Calculated properties

At the r2SCAN with the gap of HSE06, with independent particles level, Bi1 O6 Sr2 Ta1 (C2/m, no. 12) (gap: HSE06, wavelength: 1550, height: 310) shows a highest principal refractive index n_max (1550 nm) of 2.20.